{"formula": "GeMg4O5", "sg": "I4/mmm", "xc": "mBJ", "median energy of optical transitions [eV]": 4.178}
{"formula": "zinc silicon phosphide (ZnSiP2)", "sg": "Pna2_1, #33", "xc": "MS2", "median energy of optical transitions [eV]": 4.911}
{"formula": "2H-tungsten ditelluride", "sg": "P6_3/mmc, #194", "case": "+0.75% uniaxial strain along [11-20]", "xc": "HLE17", "median energy of optical transitions [eV]": 3.147}
{"formula": "double perovskite strontium aluminum tantalate", "xc": "DFT (r2SCAN)", "median energy of optical transitions [eV]": 9.750}
{"formula": "MgNb2O5", "sg": "Cmcm, #63", "xc": "DFT (r2SCAN)", "median energy of optical transitions [eV]": 2.239}
{"formula": "krypton (Kr)", "sg": "Fm-3m, #225", "case": "at 4 GPa", "xc": "BEEF-vdW", "median energy of optical transitions [eV]": 12.83}
{"formula": "ordered Cd0.25Zn0.75O", "sg": "R-3m, #166", "case": "-2% biaxial strain in the (0001) plane", "xc": "DFT-PBEsol", "median energy of optical transitions [eV]": 6.523, "strain-induced change in total energy [meV/atom]": 7.846, "mean in-plane normal stress in the tension-positive convention [GPa]": -5.878}
{"formula": "wurtz-stannite Cu2CdSiS4", "case": "at 5 GPa", "xc": "DFT-PBEsol", "median energy of optical transitions [eV]": 5.289}
{"formula": "PbZrS3", "sg": "Pm-3m, #221", "xc": "DFT-PBEsol", "median energy of optical transitions [eV]": 2.515, "ν_VRH": 0.339, "isotropic aggregate V_P [km/s]": 4.714, "aggregate shear-wave velocity V_S [km/s]": 2.327, "Debye temperature from elastic constants [K]": 269.3}
{"formula": "CaLa2ZrO6", "sg": "R-3, #148", "xc": "MS2", "median energy of optical transitions [eV]": 8.431}
{"formula": "β-lead(II) oxide", "sg": "Pbcm, #57", "xc": "TASK", "median energy of optical transitions [eV]": 6.782}
{"formula": "HfSn2PtS8", "sg": "P3m1, #156", "case": "+1.2% biaxial strain in the (0001) plane", "xc": "rev-vdW-DF2", "median energy of optical transitions [eV]": 3.869, "strain-induced change in total energy [meV/atom]": 3.031, "mean in-plane normal stress in the tension-positive convention [GPa]": 1.907}
{"formula": "CaSnN2", "sg": "P4/nmm, #129", "xc": "DFT-PBEsol", "median energy of optical transitions [eV]": 5.179}
{"formula": "In5GaAs3Sb3", "sg": "Pmm2, #25", "xc": "TASK", "median energy of optical transitions [eV]": 3.923}
{"formula": "lead metasilicate (PbSiO3)", "sg": "Pmmn, #59", "xc": "SCAN", "median energy of optical transitions [eV]": 7.439}
{"formula": "BNH5Cl", "sg": "Cmc2_1, #36", "xc": "HLE17", "median energy of optical transitions [eV]": 12.50}
{"formula": "HSbTe2", "sg": "C2/m, #12", "xc": "SCAN", "median energy of optical transitions [eV]": 2.687}
{"formula": "Cs2PdHgBr6", "sg": "I4/mmm, #139", "xc": "DFT (r2SCAN)", "median energy of optical transitions [eV]": 3.327}
{"formula": "Ga2AlN2P", "sg": "Imm2, #44", "case": "+1% biaxial strain in the (010) plane", "xc": "DFT-PBEsol", "median energy of optical transitions [eV]": 5.482, "strain-induced change in total energy [meV/atom]": 2.289, "mean in-plane normal stress in the tension-positive convention [GPa]": 2.734}
{"formula": "In2SSe2", "sg": "I4_1md, #109", "case": "at 2 GPa", "xc": "SCAN", "median energy of optical transitions [eV]": 5.671}
{"formula": "LaSeO", "sg": "Cmce, #64", "case": "on the lattice of LaSO", "xc": "GW (G0W0 from HSE06)", "median energy of optical transitions [eV]": 7.433}
{"formula": "CO2", "sg": "R-3m", "xc": "r²SCAN+D3(BJ)", "median energy of optical transitions [eV]": 9.986}
{"formula": "Rb2Ag2ZrSe4", "sg": "C222", "xc": "DFT (r2SCAN)", "median energy of optical transitions [eV]": 5.380}
{"formula": "tantalum pentoxide (Ta2O5)", "sg": "C2/m, #12", "case": "at 12 GPa", "xc": "TM", "median energy of optical transitions [eV]": 6.876}